When MoTi3N4 (Pm-3m) is calculated with r²SCAN, the volume is 9.6 Å³ per atom.